Simulation summary

| compound | case | method | remark | proportion of Fe 4s character in the vertically ionised molecular orbital [%] | residual weight of the vertically ionized orbital after projecting out the occupied free-atom shells [%] | √⟨r²⟩ of the orbital emptied upon vertical ionization [angstrom] |
|---|---|---|---|---|---|---|
| gaseous FeCp | name: (cyclopentadienyl)iron | ωB97M-V//ωB97X-D3(BJ) | a ground state's spin is unsure | 87 | 9 | 1.8 |